Computed values

With r2SCAN+rVV10, we obtain for monoclinic C16H16BrNO (space group P21) a first-neighbor distance r(H–N) of 1.02 Å, a first-neighbor distance r(C–H) of 1.08 Å, a first-neighbor distance r(C–O) of 1.23 Å, a shortest C–C distance of 1.39 Å and a first-neighbor distance r(C–Br) of 1.90 Å.
Calculations on monoclinic As4 Pd2 Sr3 (space group C2/m) with r²SCAN yield a first-neighbor distance r(Pd–As) of 2.44 Å, a first-neighbor distance r(Sr–Pd) of 3.24 Å and a first-neighbor distance r(Sr–As) of 3.25 Å.